First-principles data

1. I⁻ coordination to aqueous [Zn(H₂O)₆]²⁺ forming [ZnI(H₂O)₅]⁺ and releasing H₂O: ωB97M-V/SMD//B3LYP-D4 with no outer waters (remark: this method missed its lab check; the method's mean absolute error on like measurements is 8.1 log units) log10 of the association constant at 25 °C 3.3, standard-state reaction Gibbs free energy (25 °C) -18.9 kJ mol⁻¹
2. reaction [Pb(NH₃)₃(H₂O)₂]²⁺ + NH₃ ⇌ [Pb(NH₃)₄(H₂O)]²⁺ + H₂O in aqueous solution: r2SCAN-D4/SMD//B3LYP-D4 with no outer waters (remark: the same calculation in ωB97M-V/SMD missed its lab check; the method's mean absolute error on like measurements is 8.8 log units) log10 of the association constant at 25 °C 0.7
3. aqueous complexation reaction [Bi(H₂O)₈]³⁺ + C₅H₇O₂⁻ = [Bi(C₅H₇O₂)(H₂O)₆]²⁺ + 2 H₂O, ligand, in any protonation state: acetylacetonate: r2SCAN-D4/SMD//B3LYP-D4 with no outer waters (remark: the same calculation in ωB97M-V/SMD missed its lab check; the method's mean absolute error on like measurements is 8.8 log units) log10 of the association constant at 25 °C 17.9
4. aqueous complexation reaction [Co(H₂O)₆]3+ + NH₃ = [Co(NH₃)(H₂O)₅]3+ + H₂O: PBE0-D3(BJ)/SMD//B3LYP-D4 with no outer waters (remark: the same calculation in ωB97M-V/SMD missed its lab check; the method's mean absolute error on like measurements is 8.8 log units) log10 of the association constant at 25 °C 12.9
5. complexation equilibrium [Ru(H₂O)₆]²⁺ + C₂H₂N₃⁻ ⇌ [Ru(C₂H₂N₃)(H₂O)₅]⁺ + H₂O in water, ligand, in any protonation state: 1,2,4-triazole: r2SCAN-D4/SMD//B3LYP-D4 with no outer waters (remark: the same calculation in ωB97M-V/SMD missed its lab check; the method's mean absolute error on like measurements is 8.8 log units) log10 of the association constant at 25 °C 19.0
6. aqueous equilibrium [In(C2O4)2(H2O)2]⁻ + C2O4²⁻ ⇌ [In(C2O4)3]³⁻ + 2 H2O, ligand, in any protonation state: oxalate: PBE0-D3(BJ)/SMD//B3LYP-D4 with 12 explicit outer waters (remark: the same calculation in ωB97M-V/SMD missed its lab check; the method's mean absolute error on like measurements is 2.2 log units) log10 of the association constant at 25 °C 1.9
7. the aqueous equilibrium [Ni(H2O)6]²⁺ + H2PO2⁻ ⇌ [Ni(H2PO2)(H2O)5]⁺ + H2O, ligand, in any protonation state: hypophosphite: r2SCAN-D4/SMD//B3LYP-D4 with no outer waters (remark: the same calculation in ωB97M-V/SMD missed its lab check; the method's mean absolute error on like measurements is 8.8 log units) log10 of the association constant at 25 °C 7.0
8. aqueous complexation reaction [Ru(H₂O)₆]³⁺ + C₅H₁₀NO₂S⁻ = [Ru(C₅H₁₀NO₂S)(H₂O)₃]²⁺ + 3 H₂O, ligand, in any protonation state: L-methioninate: LC-ωPBE-D3(BJ)/SMD//B3LYP-D4 with no outer waters (remark: the same calculation in ωB97M-V/SMD missed its lab check; the method's mean absolute error on like measurements is 8.8 log units) log10 of the association constant at 25 °C 40.8
9. aqueous complexation reaction [Sc(H₂O)₇]3+ + NH₂OH = [Sc(NH₂OH)(H₂O)₆]3+ + H₂O, ligand, in any protonation state: hydroxylamine: ωB97M-V/SMD//B3LYP-D4 with no outer waters (remark: this method missed its lab check; the method's mean absolute error on like measurements is 8.1 log units) log10 of the association constant at 25 °C 4.2, standard-state reaction Gibbs free energy (25 °C) -24.1 kJ mol⁻¹
10. reaction [Ca(H₂O)₉]²⁺ + NH₂OH ⇌ [Ca(NH₂OH)(H₂O)₇]²⁺ + 2 H₂O in aqueous solution, ligand, in any protonation state: hydroxylamine: ωB97M-V/C-PCM//B3LYP-D4 with no outer waters (remark: the same calculation in ωB97M-V/SMD missed its lab check) log10 of the association constant at 25 °C -1.6
11. aqueous complexation reaction [Sc(H₂O)₇]³⁺ + C₂H₄NO₂⁻ = [Sc(C₂H₅NO₂)(OH)(H₂O)₄]²⁺ + 2 H₂O, ligand, in any protonation state: glycinate: ωB97M-V/SMD//B3LYP-D4 with no outer waters (remark: this method missed its lab check; the method's mean absolute error on like measurements is 8.1 log units) log10 of the association constant at 25 °C 17.5, standard-state reaction Gibbs free energy (25 °C) -100.0 kJ mol⁻¹
12. the aqueous equilibrium [Co(H2O)6]²⁺ + NO3⁻ ⇌ [Co(NO3)(H2O)5]⁺ + H2O, ligand, in any protonation state: nitrate: ωB97M-V/SMD//B3LYP-D4 with 12 explicit outer waters (remark: this method missed its lab check; the method's mean absolute error on like measurements is 1.8 log units) log10 of the association constant at 25 °C 0.6, standard-state reaction Gibbs free energy (25 °C) -3.5 kJ mol⁻¹